Simulation summary

Crystal	Space group	Case	Theory	Result	expt.
YZnIn	Imma, orthorhombic	[010] axis strained uniaxially by +3%	DFT-PBEsol	density of states within about 0.2 eV of the Fermi level 0.791 states/eV per atom	-
ordered Sn0.5Ge0.125Si0.375	R3m, rhombohedral	biaxially strained by +1% in the (0001) plane, cell otherwise fixed	DFT-PBE	density of states within about 0.2 eV of the Fermi level 0.139 states/eV per atom	-
D03-ordered triiron aluminide	-	same cell size and shape as Fe3Ga	DFT (LDA)	density of states within about 0.2 eV of the Fermi level 0.906 states/eV per atom; mean Fermi velocity 2.491 10⁵ m/s; spin polarisation near the Fermi level -49.78 %; largest spin moment on one atom 2.397 μB	unstrained Fe3Al (D03, Fm-3m): ordered moment = 1.46 μB (for Fe, Fe1 site)
Ru2GeSi	P4/mmm	-2% biaxial strain in the (110) plane	DFT-r2SCAN	density of states within about 0.2 eV of the Fermi level 0.142 states/eV per atom; energy relative to the unstrained cell 13.88 meV/atom; mean in-plane stress, positive in tension -8.714 GPa	-